Calculated properties

kesterite AgCuZnSnSe4 / r2SCAN meta-GGA / net moment: 0.00 μB per atom
Mg8V5O16 [P1] / r2SCAN+U (remark: the magnetic order is undecided) / net moment: 0.00 μB per atom
InAsTe3 [Cm] / r2SCAN+rVV10 / net moment: 0.00 μB per atom
W2B [I4/m] / r2SCAN meta-GGA / net moment: 0.00 μB per atom
Hg3Bi4Sb2 [C2/m] / r2SCAN+rVV10 / net moment: 0.00 μB per atom
Pr12Ni6Tl [Im-3] / r2SCAN meta-GGA (remark: 4f moments left out) / net moment: 0.00 μB per atom
TiRu3Be8 [P3m1] / r2SCAN meta-GGA / net moment: 0.00 μB per atom
Al4As3P [P-43m] / r2SCAN meta-GGA / net moment: 0.00 μB per atom
YNb2O5N [P1] / r2SCAN meta-GGA / net moment: 0.00 μB per atom
zinc-blende RuN / r2SCAN meta-GGA / net moment: 0.00 μB per atom
Hf2AlSi [Amm2] / r2SCAN meta-GGA / net moment: 0.00 μB per atom
Ca4P2O [I4/mmm] / r2SCAN+rVV10 / net moment: 0.00 μB per atom
CaMg2As2 [P-3m1] / r2SCAN meta-GGA / net moment: 0.00 μB per atom
AgNiCo3O8 [R-3m] / r2SCAN meta-GGA (remark: the magnetic order is undecided) / net moment: 0.15 μB per atom
Fe5Al3 [P4/mbm] / r2SCAN meta-GGA / net moment: 0.00 μB per atom
HfTi2N2 [Immm] / r2SCAN meta-GGA / net moment: 0.00 μB per atom